Tl3NbS4 [I-43m] / r2SCAN+rVV10 and r2SCAN / peak center of the strongest Raman line: 156 cm-1 / area % of the strongest Raman peak: 83 / Raman efficiency of the strongest peak: 8800 ×10⁻⁹ per cm per sr / total Raman scattering efficiency: 11000 ×10⁻⁹ per cm per sr / average electronic contribution to the dielectric constant: 6.71